Relaxed structures from a DFT study of the step O-H* + GaEt3 → O-GaEt2* + C2H6 on hydroxylated monoclinic HfO2(-111), with 2.3 terminal OH and 2.3 bridging OH per nm²

They can include metastable forms, forms that only their symmetry keeps from distorting, and reference structures, such as a clean host or a free molecule. Many lattices were held, and may come from another functional. Learned potentials proposed many of the starting structures, and made any amorphous part.

A slab (4 C, 1 Ga, 21 H, 36 Hf and 78 O atoms), relaxed in r2SCAN+rVV10 with the first 45 atoms held:
140
Lattice="11.8704 0 0 -4.9449 11.0328 0 0 0 24" pbc="T T F"
H 5.751 0.775 4.754
H 0.148 4.439 4.75
H 6.411 8.122 4.751
O 6.536 0.742 5.306
O 0.933 4.409 5.303
O 7.196 8.091 5.304
H 7.313 2.317 5.539
H 1.708 5.995 5.537
H -3.897 9.674 5.537
O 7.827 3.063 5.944
O 2.221 6.74 5.943
O -3.384 10.418 5.944
O 10.59 0.437 6.467
O 4.985 4.115 6.467
O -0.62 7.793 6.467
O 4.18 0.523 6.641
O -1.425 4.201 6.641
O 4.84 7.878 6.641
Hf 9.5 2.307 7.013
Hf 3.895 5.984 7.013
Hf -1.71 9.662 7.013
O 1.743 1.992 7.059
O 8.008 5.67 7.058
O 2.403 9.348 7.057
Hf 6.26 0.164 7.235
Hf 3.756 2.563 7.218
Hf 0.655 3.841 7.234
Hf -1.849 6.241 7.217
Hf 6.92 7.519 7.234
Hf 4.416 9.918 7.217
O 8.253 0.694 7.278
O 2.648 4.372 7.278
O -2.957 8.05 7.277
Hf 0.508 0.409 7.537
Hf 6.774 4.087 7.537
Hf 1.168 7.764 7.537
O 5.817 2.115 7.938
O 0.213 5.793 7.937
O 6.478 9.47 7.937
O -0.555 2.245 8.128
O 5.71 5.923 8.128
O 0.105 9.6 8.128
O 8.502 3.201 8.479
O 2.897 6.879 8.478
O -2.708 10.556 8.478
O 3.699 2.767 9.184
O -1.906 6.443 9.184
O 4.364 10.129 9.187
O 6.612 0.148 9.536
O 1.006 3.826 9.53
O 7.274 7.516 9.534
O 0.207 0.296 9.69
O 6.47 3.977 9.688
O 0.865 7.653 9.687
Hf 5.493 1.98 10.043
Hf -0.111 5.654 10.04
Hf 6.146 9.337 10.045
Hf -0.27 2.279 10.293
Hf 5.999 5.96 10.293
O 4.882 7.77 10.347
Hf 0.39 9.632 10.289
O 4.223 0.413 10.36
O 9.626 1.682 10.434
O -1.381 4.091 10.366
O 4.024 5.36 10.431
O -1.594 9.039 10.425
Hf 8.509 3.501 10.508
Hf 2.909 7.171 10.506
Hf -2.697 10.855 10.497
Hf 8.362 0.118 10.739
Hf 2.754 3.796 10.731
Hf -2.852 7.465 10.732
O 1.767 1.798 11.099
O 8.028 5.481 11.099
O 2.428 9.15 11.099
O 7.237 1.952 11.248
O 1.631 5.624 11.247
O -3.981 9.307 11.277
O 4.544 3.004 11.588
O -1.055 6.686 11.585
O 5.21 10.343 11.611
O -0.279 2.537 12.322
O 5.99 6.264 12.317
O 0.372 9.885 12.318
O 8.8 3.527 12.671
O 3.196 7.193 12.669
O -2.405 10.886 12.658
O 2.423 3.658 12.827
O -3.169 7.349 12.833
O 3.08 11.021 12.828
Hf 2.127 9.032 13.243
Hf 1.467 1.694 13.255
Hf 7.711 5.383 13.283
O 5.592 1.391 13.478
Hf 7.589 1.933 13.54
O -0.012 5.072 13.472
Hf 1.987 5.609 13.542
Hf -1.108 6.883 13.548
Hf -3.615 9.303 13.499
Hf 4.489 3.21 13.553
O 6.279 8.773 13.602
Hf 5.143 10.575 13.581
O 0.25 0.103 13.742
O 6.497 3.76 13.719
Hf -1.267 3.475 13.779
Hf 5.024 7.135 13.825
O 0.897 7.45 13.751
Hf -0.594 10.831 13.778
O 9.661 1.574 14.153
O 4.046 5.237 14.151
O -1.557 8.934 14.158
O 3.261 1.66 14.317
O -2.337 5.345 14.315
O 3.906 9.023 14.276
O 0.416 2.722 14.839
O 6.68 6.337 14.794
O 1.077 10.072 14.837
H 0.929 3.477 15.238
H 1.595 10.821 15.235
O 7.3 1.352 15.473
O 1.688 5.027 15.473
O -3.738 8.806 15.566
H -2.82 8.764 15.864
H 8.092 1.323 16.018
H 2.478 4.984 16.019
H 5.909 10.102 16.032
H 4.543 7.81 16.311
Ga 7.118 7.319 16.381
H 7.941 4.363 16.459
C 5.394 8.161 16.921
C 5.412 9.69 16.925
H -2.468 6.389 16.962
H 4.408 10.121 16.998
C 8.414 6.266 17.422
C 8.05 4.78 17.466
H 6.005 10.074 17.76
H 5.147 7.794 17.925
H 8.808 4.186 17.99
H 7.097 4.61 17.977
H 8.494 6.669 18.438

A slab (4 C, 1 Ga, 21 H, 36 Hf and 78 O atoms), relaxed in rev-vdW-DF2 with the first 45 atoms held:
140
Lattice="11.8704 0 0 -4.9449 11.0328 0 0 0 24" pbc="T T F"
H 5.751 0.775 4.754
H 0.148 4.439 4.75
H 6.411 8.122 4.751
O 6.536 0.742 5.306
O 0.933 4.409 5.303
O 7.196 8.091 5.304
H 7.313 2.317 5.539
H 1.708 5.995 5.537
H -3.897 9.674 5.537
O 7.827 3.063 5.944
O 2.221 6.74 5.943
O -3.384 10.418 5.944
O 10.59 0.437 6.467
O 4.985 4.115 6.467
O -0.62 7.793 6.467
O 4.18 0.523 6.641
O -1.425 4.201 6.641
O 4.84 7.878 6.641
Hf 9.5 2.307 7.013
Hf 3.895 5.984 7.013
Hf -1.71 9.662 7.013
O 1.743 1.992 7.059
O 8.008 5.67 7.058
O 2.403 9.348 7.057
Hf 6.26 0.164 7.235
Hf 3.756 2.563 7.218
Hf 0.655 3.841 7.234
Hf -1.849 6.241 7.217
Hf 6.92 7.519 7.234
Hf 4.416 9.918 7.217
O 8.253 0.694 7.278
O 2.648 4.372 7.278
O -2.957 8.05 7.277
Hf 0.508 0.409 7.537
Hf 6.774 4.087 7.537
Hf 1.168 7.764 7.537
O 5.817 2.115 7.938
O 0.213 5.793 7.937
O 6.478 9.47 7.937
O -0.555 2.245 8.128
O 5.71 5.923 8.128
O 0.105 9.6 8.128
O 8.502 3.201 8.479
O 2.897 6.879 8.478
O -2.708 10.556 8.478
O 3.694 2.767 9.197
O -1.911 6.443 9.197
O 4.359 10.128 9.2
O 6.615 0.15 9.55
O 1.009 3.827 9.544
O 7.278 7.516 9.547
O 0.206 0.292 9.705
O 6.47 3.973 9.703
O 0.865 7.649 9.702
Hf 5.492 1.979 10.057
Hf -0.112 5.653 10.054
Hf 6.147 9.335 10.058
Hf -0.268 2.279 10.317
Hf 6.001 5.96 10.316
Hf 0.391 9.632 10.313
O 4.219 0.412 10.38
O 9.625 1.677 10.449
O -1.384 4.09 10.385
O 4.023 5.355 10.447
O 4.878 7.768 10.368
O -1.595 9.034 10.441
Hf 8.503 3.495 10.527
Hf 2.902 7.164 10.524
Hf -2.704 10.847 10.516
Hf 8.359 0.112 10.769
Hf 2.752 3.79 10.764
Hf -2.854 7.459 10.765
O 1.765 1.795 11.13
O 8.025 5.479 11.131
O 2.425 9.148 11.13
O 7.232 1.945 11.285
O 1.626 5.617 11.284
O -3.986 9.299 11.313
O 4.548 2.999 11.624
O -1.052 6.681 11.621
O 5.213 10.338 11.643
O -0.288 2.529 12.36
O 5.982 6.254 12.355
O 0.363 9.876 12.356
O 8.801 3.522 12.706
O 3.197 7.188 12.703
O -2.405 10.88 12.695
O 2.422 3.65 12.872
O -3.171 7.34 12.88
O 3.079 11.011 12.872
Hf 1.465 1.686 13.302
Hf 7.709 5.376 13.334
Hf 2.126 9.025 13.291
O 5.591 1.38 13.521
O -0.013 5.06 13.516
Hf 7.589 1.926 13.594
Hf 4.486 3.198 13.601
Hf 1.987 5.603 13.598
Hf -1.111 6.871 13.596
O 6.277 8.763 13.648
Hf -3.615 9.297 13.558
Hf 5.14 10.564 13.623
O 0.246 0.098 13.802
Hf -1.269 3.462 13.839
O 6.496 3.753 13.786
O 0.895 7.443 13.813
Hf -0.596 10.818 13.84
Hf 5.021 7.122 13.879
O 9.655 1.564 14.22
O 4.041 5.229 14.219
O -1.559 8.923 14.225
O 3.904 9.012 14.346
O 3.259 1.649 14.384
O -2.339 5.333 14.384
O 0.419 2.714 14.901
O 6.677 6.33 14.858
O 1.08 10.064 14.899
H 0.937 3.483 15.306
H 1.603 10.83 15.302
O 7.288 1.328 15.536
O 1.674 5.009 15.538
O -3.746 8.808 15.636
H -2.817 8.769 15.936
H 8.085 1.297 16.093
H 2.469 4.957 16.095
H 5.853 10.11 16.183
H 4.532 7.806 16.421
Ga 7.114 7.302 16.479
H 7.893 4.311 16.627
H -2.457 6.336 17.005
C 5.386 8.137 17.049
C 5.415 9.668 17.1
H 4.411 10.102 17.248
C 8.433 6.248 17.508
C 8.037 4.77 17.62
H 6.063 10.028 17.916
H 5.145 7.733 18.049
H 8.802 4.178 18.153
H 7.088 4.64 18.167
H 8.552 6.695 18.511

A slab (4 C, 1 Ga, 21 H, 36 Hf and 78 O atoms), relaxed in PBEsol with the first 45 atoms held:
140
Lattice="11.8704 0 0 -4.9449 11.0328 0 0 0 24" pbc="T T F"
H 5.751 0.775 4.754
H 0.148 4.439 4.75
H 6.411 8.122 4.751
O 6.536 0.742 5.306
O 0.933 4.409 5.303
O 7.196 8.091 5.304
H 7.313 2.317 5.539
H 1.708 5.995 5.537
H -3.897 9.674 5.537
O 7.827 3.063 5.944
O 2.221 6.74 5.943
O -3.384 10.418 5.944
O 10.59 0.437 6.467
O 4.985 4.115 6.467
O -0.62 7.793 6.467
O 4.18 0.523 6.641
O -1.425 4.201 6.641
O 4.84 7.878 6.641
Hf 9.5 2.307 7.013
Hf 3.895 5.984 7.013
Hf -1.71 9.662 7.013
O 1.743 1.992 7.059
O 8.008 5.67 7.058
O 2.403 9.348 7.057
Hf 6.26 0.164 7.235
Hf 3.756 2.563 7.218
Hf 0.655 3.841 7.234
Hf -1.849 6.241 7.217
Hf 6.92 7.519 7.234
Hf 4.416 9.918 7.217
O 8.253 0.694 7.278
O 2.648 4.372 7.278
O -2.957 8.05 7.277
Hf 0.508 0.409 7.537
Hf 6.774 4.087 7.537
Hf 1.168 7.764 7.537
O 5.817 2.115 7.938
O 0.213 5.793 7.937
O 6.478 9.47 7.937
O -0.555 2.245 8.128
O 5.71 5.923 8.128
O 0.105 9.6 8.128
O 8.502 3.201 8.479
O 2.897 6.879 8.478
O -2.708 10.556 8.478
O 3.701 2.772 9.184
O -1.905 6.449 9.185
O 4.365 10.131 9.187
O 6.613 0.153 9.537
O 1.007 3.831 9.532
O 7.275 7.518 9.536
O 0.21 0.296 9.688
O 6.475 3.979 9.688
O 0.868 7.654 9.686
Hf 5.492 1.977 10.037
Hf -0.113 5.652 10.035
Hf 6.146 9.333 10.039
Hf -0.266 2.284 10.293
Hf 6.002 5.965 10.297
O 4.879 7.77 10.341
Hf 0.393 9.637 10.29
O 4.219 0.414 10.351
O 9.628 1.686 10.442
O -1.385 4.092 10.354
O 4.026 5.364 10.442
O -1.592 9.042 10.435
Hf 8.505 3.503 10.511
Hf 2.905 7.172 10.509
Hf -2.702 10.854 10.501
Hf 8.364 0.122 10.742
Hf 2.756 3.8 10.735
Hf -2.851 7.471 10.741
O 1.762 1.801 11.103
O 8.022 5.485 11.107
O 2.421 9.153 11.104
O 7.236 1.951 11.254
O 1.63 5.625 11.254
O -3.982 9.305 11.279
O 4.546 3.001 11.585
O -1.056 6.682 11.585
O 5.21 10.34 11.606
O -0.279 2.554 12.321
O 5.991 6.277 12.325
O 0.37 9.898 12.32
O 8.799 3.533 12.673
O 3.198 7.2 12.674
O -2.407 10.888 12.664
O 2.429 3.662 12.824
O -3.165 7.353 12.839
O 3.086 11.023 12.824
Hf 1.464 1.701 13.261
Hf 7.711 5.384 13.292
Hf 2.122 9.039 13.252
O 5.594 1.401 13.493
Hf 7.593 1.937 13.532
Hf 4.487 3.21 13.55
O -0.01 5.083 13.486
Hf 1.991 5.615 13.535
Hf -1.11 6.882 13.548
Hf -3.612 9.311 13.505
O 6.281 8.781 13.616
Hf 5.142 10.575 13.574
O 0.245 0.111 13.743
O 6.498 3.761 13.734
Hf -1.259 3.476 13.788
Hf 5.027 7.139 13.839
O 0.898 7.452 13.762
Hf -0.589 10.833 13.79
O 9.657 1.579 14.161
O 4.041 5.242 14.162
O -1.557 8.937 14.175
O 3.264 1.666 14.315
O -2.334 5.347 14.319
O 3.909 9.029 14.279
O 0.427 2.741 14.832
O 6.68 6.336 14.806
O 1.087 10.092 14.832
H 0.956 3.539 15.211
H 1.622 10.885 15.208
O 7.303 1.273 15.453
O 1.686 4.95 15.452
O -3.734 8.809 15.565
H -2.793 8.742 15.826
H 8.127 1.202 15.965
H 2.504 4.877 15.973
H 5.906 10.147 16.106
H 4.524 7.871 16.284
Ga 7.104 7.339 16.395
H -2.557 6.232 16.931
C 5.38 8.175 16.927
H 7.606 4.342 17.017
C 5.426 9.697 17.001
H 4.424 10.147 17.126
C 8.373 6.336 17.504
H 6.053 10.04 17.841
C 7.851 4.957 17.902
H 5.114 7.755 17.915
H 8.615 6.935 18.401
H 8.585 4.39 18.503
H 6.927 5.024 18.505
